DFT results

DFT (PBEsol) run on amorphous SiO2 with 4.1 OH per nm², band of the O-H stretch of OH bonded to Hf (one mode per cell) at the reacting site after the step (O)2Hf(NEtMe)2* + H2O → (O)2Hf(NEtMe)(OH)* + HNEtMe (earlier: Hf(NEtMe)4 binds at O-H and loses NEtMe as HNEtMe, then the grafted group loses NEtMe as HNEtMe to another O-H), 1.5 nm² cell (remark: not checked against measurements; one small patch, and a learned potential made the glass; the product may have lower forms) finished: IR intensity per cell with the field normal to the surface = 120 km/mol